VAlO$_{4}$ [I$\bar{4}$, no. 82] | r²SCAN | avg. on-site spring constant k of Al 430 N/m | avg. on-site spring constant k of V 872 N/m | avg. on-site spring constant k of O 305 N/m
NbRbO$_{3}$ [P4mm, no. 99] | r²SCAN | avg. on-site spring constant k of Rb 55 N/m | avg. on-site spring constant k of Nb 585 N/m | avg. on-site spring constant k of O 207 N/m
LiZn(SO4)F [Pnma] | r²SCAN | avg. on-site spring constant k of Li 47 N/m | avg. on-site spring constant k of Zn 164 N/m | avg. on-site spring constant k of S 1255 N/m | avg. on-site spring constant k of O 374 N/m | avg. on-site spring constant k of F 102 N/m
Ba$_{2}$VO$_{9}$P$_{2}$ [C2/c, no. 15] | r2SCAN+U | avg. on-site spring constant k of Ba 87 N/m | avg. on-site spring constant k of V 579 N/m | avg. on-site spring constant k of P 1000 N/m | avg. on-site spring constant k of O 322 N/m